First-principles data

gas-phase reaction Al(C2H5)2(EtCp) → AlH(C2H5)(EtCp) + C2H4; transition-state theory on PBE0-D3(BJ) with Lindemann falloff (remark: the same calculation in ωB97M-V missed its lab check on main-group rates); log10 of the pressure-dependent rate constant in s⁻¹ at 300 °C and 100 Pa of N2 -1.4
antipolar orthorhombic (Pbca) HfO2 with Gd on 12.5% of the cation sites, Ge on 6.25% of the cation sites and compensating vacancies on 3.12% of the O sites, stress-free, one quasi-random Hf26Gd4Ge2O62 cell; DFT-r2SCAN (remark: not checked against measurements; a more distorted form of the stress-free antipolar phase is lower); energy relative to the polar orthorhombic Pca2_1 phase 7.6 meV per formula unit
GaAs, point defect Al_i, charge state +3; DFT-HSE06; on-site IFC of Al (isotropic) 7.8 eV/Å²
free-standing wurtzite (P6_3mc) GaN(0001) slab with 10 cation layers, uncovered surfaces; LDA on r2SCAN+rVV10 geometries (remark: not checked against measurements; the relaxation didn't fully converge; unsure, as the film's gap is nearly or fully closed in r2SCAN+rVV10); vacuum level (VL) offset of the +P face with respect to the −P face -2.18 eV
hydrolytic Ge–O scission in aqueous acid (H3O⁺) of the GeF3-OSiH3 cluster representing the oxide of SiGe, 3 further explicit waters, etchant at 1 mol/L; ωB97M-V/SMD//B3LYP-D4 (remark: this method missed its lab check); Gibbs energy change ΔG for forming the prereaction complex from the separated reactants at 25 °C 42.6 kJ/mol; relative free energy of the product complex (PC) at 25 °C, with the sum of the isolated reactants set to zero -4.6 kJ/mol
the aqueous cleavage of the Si-Si bond of Si(OH)3-SiH3 (a cluster model of silicon) by HF2⁻, 6 further explicit waters, etchant at 1 mol/L, an alternative to the lowest path found, associative path; PBE0-D3(BJ)/SMD//B3LYP-D4 (remark: this method missed its lab check); largest free energy barrier at 25 °C measured from the reactants or any preceding minimum 63.9 kJ/mol
amorphous In-Ga-Zn-O (In:Ga:Zn = 5:1:6), O atom (bonded to 3 In at 2.09 to 2.13 Å), no defects, quench #3; HSE06 on r2SCAN geometries (remark: such values missed their lab check; a learned potential made the glass); ¹⁷O quadrupole coupling constant (C_Q) 2.99 MHz
gas-phase elimination of atomic chlorine from NiFCl⁺ yielding NiF⁺; ωB97M-V//ωB97X-D3(BJ) (remark: not checked against measurements; a ground state's spin is unsure); ΔE_diss(0 K) 1.66 eV
hydroxylated anatase TiO2(001) slab with 4.7 terminally bound OH per nm² of surface, Si atom (in C6H19N2Si, which has no bond to the surface; bonded to 2 N and 2 C) of reacted SiMe2(NMe2)2 (turned into C6H19N2Si (with H from the slab, with no bond to the surface)), adsorbed at an areal density of 0.78/nm²; r2SCAN on r2SCAN+rVV10 geometries (remark: the real surface's full reconstruction is left out; other products may be lower); Si Bader charge (ground state) 2.91 e; Bader charge on Si in the core-hole state, including the charge of the hole 2.34 e; Bader electron gain ΔN of the adsorbate in response to core ionization (overestimates the transferred charge) 0.07
Si0.5Ge0.5(100)-(2×1):H with one H per dimer atom, surface Ge atom (bonded to H and 2 Ge, and to C of the adsorbate; 0.1 Å above the adsorbate-free surface's top heavy atom) beside reacted hexafluorobutadiene (inserted into a surface Ge-Si bond), adsorbed at an areal density of 0.82/nm²; r2SCAN+rVV10 (remark: one random arrangement of the alloy; other products may be lower); bonded Ge–H distance 1.54 Å; shortest Ge–Ge bond 2.42 Å; longest Ge–Ge bond length 2.45 Å; Ge–C bond length to the adsorbate 2.04 Å
Al_5 cluster supported on a WS2 monolayer, prior to any reaction with the substrate; rev-vdW-DF2 (remark: the same calculation in r2SCAN+rVV10 missed its lab check; a larger cell may hold a lower, longer shape); energy of the heaped or upright form less the flat-lying form -0.02 eV
MeOH adsorbed on bare MgO(100), coverage 0.71 per nm², intact; rev-vdW-DF2//r2SCAN+rVV10; adsorbate binding energy Eb (more negative = stronger binding) -0.62 eV
amorphous InGaZnO4 quenched at 3 K/ps, In atom (neighbours O at 2.03, 2.10, 2.13, 2.15 and 2.22 Å; nearest metal Ga at 3.09 Å; 2.47 Å from the defect) at an O vacancy (charge +1; the missing O was bonded to 1 In and 2 Ga; nearest metals Ga at 1.8 Å, Ga at 2.0 Å, In at 2.5 Å, In at 3.2 Å and Ga at 3.7 Å); DFT-r2SCAN (remark: not checked against measurements; a learned potential made the glass; this method's Ga and In couplings were 30 to 70% too small in two measured radicals; the isotropic part lacks core polarization; this form is never the stable one in HSE06); ¹¹⁵In isotropic hyperfine coupling constant -34.8 MHz; principal ¹¹⁵In hyperfine coupling constant of least magnitude -27.8 MHz; principal value of A(¹¹⁵In) with the second-largest magnitude -38.0 MHz; principal ¹¹⁵In hyperfine coupling constant of greatest magnitude -38.5 MHz
heterogeneous reaction MoCl4(gas) + 6 SiH2I2(gas) → MoSi2(solid) + SiCl4(gas) + 3 SiI4(gas) + 6 H2(gas); r2SCAN+rVV10//rev-vdW-DF2 (remark: this method missed its lab check, putting depositions too far uphill); electronic energy of reaction -4.17 eV; Gibbs free energy of reaction at 200 °C and 1 bar partial pressure of each gas -4.97 eV; Gibbs free energy of reaction at 300 °C and 1 bar partial pressure of each gas -5.10 eV; Gibbs free energy of reaction at 400 °C and 1 bar partial pressure of each gas -5.25 eV
pristine W(110), reaction Hthd → thd* + H* (by O-H scission; Hthd = 2,2,6,6-tetramethyl-3,5-heptanedione (enol)), 1.48 nm² slab cell, gas phase at 10 Pa; transition-state theory on r2SCAN+rVV10 (remark: this method missed its lab check on sticking probabilities; with estimated vibrations); log10 of the net rate per site in s⁻¹ at 150 °C, for this reaction in the absence of competing ones 3.0; log10 of the net rate per site in s⁻¹ at 250 °C, for this reaction in the absence of competing ones 4.1; log10 of the net rate per site in s⁻¹ at 350 °C, for this reaction in the absence of competing ones 4.2; log10 of the net rate per site in s⁻¹ at 450 °C, for this reaction in the absence of competing ones 4.2
amorphous Si2N2O with surface coverages of 1.7 nm⁻² for NH2, 3.4 nm⁻² for OH and 3.4 nm⁻² for NH, reaction O-[C3H9Si]* + HfCl4 → O-HfCl3* + [C3H9Si]Cl at a full inhibitor layer of (dimethylamino)trimethylsilane (bound by SiMe3(NMe2) + H* → SiC3H9* + C2H7N; 2.5 per nm²), slab cell with a surface area of 1.18 nm²; rev-vdW-DF2//r2SCAN+rVV10 (remark: not checked against measurements; its edge-sharing tetrahedra may be unusually reactive; one patch of a glass that a learned potential made; the slab has a lower form); transition-state energy relative to the separated reactants 1.57 eV; Ea from the adsorbed state 1.84 eV; energy of the adsorbed products relative to the separated reactants 0.39 eV; net reaction energy with reactants and products at infinite separation 0.90 eV
diamond-cubic Ge [Fd-3m], C on Ge's site next to interstitial H, net spin 1 μB at charge 0 and 0 μB at charge -1, in a metastable form at charge 0; HISS + one-dimensional multiphonon theory with HSE06 coupling (remark: it has rearranged away from the named sites; from an extrapolated curve; near or past the s-wave limit, so it only shows fast capture; such values missed their lab check badly, and real capture can be far faster); σp (direct multiphonon, 300 K, q = -1) 5.8e-13 cm²
titanium-doped Hf0.5Zr0.5O2 in the polar Pca2_1 phase, Ti on 6.25% of cation sites, (001) film with εxx = εyy = -3% in the film plane, one Hf15Zr15Ti2O64 SQS supercell, homogeneous reversal via space group Pbcm, O atoms traversing the cation planes; r2SCAN+rVV10; mean anion travel with respect to the cation sublattice 0.661 Å; average effective charge carried by an anion during switching -1.93 e
pre-reaction complex of the gas-phase reaction MoCl5 + C6H5OH → Mo(OC6H5)Cl4 + HCl, doublet; second reactant: a molecular model of a phenolic hydroxyl; surface modeled: an oxidised carbon mask, or a resist; ωB97X-D3(BJ); hydrogen–chlorine distance for the bond that the reaction forms 2.69 Å; H-Cl Mayer bond order (bond formed by the reaction) 0.00
bare (010) surface of NiSi (space group Pnma, b < a and b < c), C atom (bonded to 2 C and O, and to Ni of the surface) of intact adsorbed hexafluoroacetylacetone (enol), adsorbed at an areal density of 0.89/nm²; r2SCAN+rVV10 (remark: the thin slab distorts; the surface is metastable, as it has a lower form); shortest C–C bond 1.41 Å; longest C–C bond length 1.51 Å; bonded C–O distance 1.43 Å; adsorbate–surface C–Ni bond length 2.01 Å; vertical distance above the highest heavy atom of the adsorbate-free surface 2.0 Å
gas-phase dissociative ionization e⁻ + SnMe3(OAc) → SnMe3⁺ + OAc + 2 e⁻; B2GP-PLYP-D3(BJ)//ωB97X-D3(BJ) (remark: not checked against measurements); Eth (thermochemical, 0 K) 10.44 eV
Σ73 (830)[001] symmetric tilt grain boundary in fcc Ir; PBEsol+SOC + Landauer transport (remark: the same calculation in r2SCAN missed its lab check); resistance–area product (RA) 0.770 fΩ m²; mean electron reflectance 60.0 %; Landauer conductance per unit cross-sectional area 0.7791 ×10¹⁵ S/m²
gas-phase dissociative electron attachment e⁻ + Rh(MeCp)2 → Rh(MeCp)⁻ + MeCp; PBE0-D3(BJ)//ωB97X-D3(BJ) (remark: not checked against measurements); Eth (thermochemical, 0 K) 3.12 eV
amorphous WO3, OH coverage 4.1 nm⁻² (native WOx model), HfCl4 adsorbed on a full inhibitor layer of acetic acid (bound by AcOH + OH* → C2H3O2* + H2O; 3.4 per nm²), slab cell with a surface area of 1.46 nm²; transition-state theory on HSE06-D3(BJ)//r2SCAN+rVV10 (remark: not checked against measurements; one patch of a glass that a learned potential made; with estimated vibrations); Arrhenius activation energy of molecular desorption at 250 °C 1.40 eV; log10 of the rate constant for non-dissociative desorption in s⁻¹ at 150 °C 1.6; log10 of the rate constant for non-dissociative desorption in s⁻¹ at 250 °C 4.8; log10 of the rate constant for non-dissociative desorption in s⁻¹ at 350 °C 6.9
scission of surface-bound CHCHCC into surface-bound C2H2 and C2 on Mo(111); rev-vdW-DF2 (remark: this method missed its lab check); energy barrier for the surface reaction from the adsorbed initial state 0.55 eV
Si, F_i-C_i, charge 0, Cs symmetry, local vibrational mode: the highest of 3; PBEsol at r2SCAN's lattice; harmonic wavenumber for a supercell of 64 lattice sites with single-k-point sampling 892 1/cm
gas-phase reaction SiH2(NMe2)2 → SiH2(NMe2) + NMe2; a collision-limit estimate on CCSD(T)//PBE0-D3(BJ) (remark: not checked against measurements); log10 k∞ (s⁻¹), upper bound, 200 °C -22.9; log10 k∞ (s⁻¹), upper bound, 300 °C -15.4; log10 k∞ (s⁻¹), upper bound, 400 °C -10.1
monoclinic HfO2 [P2_1/c, monoclinic], point defect Ti_Hf, charge -2, spin 1, about C1 symmetry, nucleus: O with 2 Hf at 1.97 to 2.04 Å and 1 Ti at 2.14 Å, 2.14 Å from the atom with the most spin; DFT-HSE06; principal component of A(¹⁷O) with the smallest absolute value 2.21 MHz; principal component of A(¹⁷O) with the second-largest magnitude 3.38 MHz; ¹⁷O HFC principal value Aii (greatest in magnitude) 4.17 MHz; core-polarization contribution to the ¹⁷O isotropic hyperfine coupling constant 0.14 MHz
bare Rh(111) surface, C atom (bonded to 3 H and Si; C-Si 1.86 Å; one of 5 alike) of intact adsorbed SiMe3(NHSiMe3), adsorbed at an areal density of 1.01/nm²; RPBE ΔSCF on r2SCAN+rVV10 geometries (remark: its lab check passed, but had no case like this; at best metastable, as a reacted form is lower); carbon 1s electron binding energy below the Fermi level after calibration against a single experimental peak 283.79 eV
amorphous In-Ga-Zn oxide (In:Ga:Zn = 2:1:1), In atom (bonded to 6 O; to 5 O without the defect; 3.64 Å from the defect) at interstitial H (charge -1; as H on metal; nearest metals Ga at 1.6 Å, Zn at 2.4 Å, In at 2.7 Å, In at 3.3 Å and In at 3.3 Å); HSE06 on r2SCAN geometries (remark: such values missed their lab check, which had only other elements; a learned potential made the glass; usually not the lowest form at this charge; the sign means little, as η is near 1); C_Q(¹¹⁵In) 214 MHz
H2 adsorbed on Ru(0001) precovered with 1.9 dmbd per nm², 1.59 nm² cell, dmbd: 2,3-dimethylbutadiene; RPBE//rev-vdW-DF2 (remark: the same calculation in rev-vdW-DF2 missed its lab check on clean surfaces; an adsorbed state may be short-lived); adsorption energy ΔE_ads (exothermic negative) -0.15 eV
Q³ α-cristobalite SiO2(101) surface (4.9 SiOH nm⁻²), gain peak (mostly the antisymmetric deformation of CH3 bonded to Si) in the infrared difference spectrum (after less before, reacting groups only, field normal to the surface, 20 cm-1 line width) of the step O-H* + SiMe2(NMe2)2 → O-SiMe2(NMe2)* + HNMe2, A_cell = 1.6 nm²; r2SCAN+rVV10 (remark: such values missed their lab check in r2SCAN+rVV10; the product may have lower forms); vibrational frequency in the harmonic approximation 1449 1/cm